DFT results

Si: silicon with 2 O added, structure 8aab91 / PBEsol / energy from the start -0.69 eV